{"compound": "gaseous BMe2(OEt)", "system": "name: ethoxydimethylborane", "method": "ωB97M-V//ωB97X-D3(BJ)", "remark": "not checked against measurements", "vertical ionization energy [eV]": 10.29, "AIE [eV]": 9.46}